Calculated properties

According to r2SCAN+rVV10, a short-circuited metal-insulator-metal stack (metal: Mo(110), insulator: wurtzite AlN(0001)) (8 cation planes thick, bcc Mo strained to fit the film, abrupt single-domain model, polarized from bottom to top, with one N moved from the film's outermost layer into the electrode at the bottom interface, one per 42 Å², neutral cell) (remark: not checked against measurements) has a distance from the emptied site to the nearest N (after relaxation) of 2.91 Å, a distance from the emptied site to the nearest Mo (after relaxation) of 1.88 Å, a distance from the emptied site to the nearest Al (after relaxation) of 1.69 Å and a distance from the moved N to the nearest Mo (after relaxation) of 1.94 Å.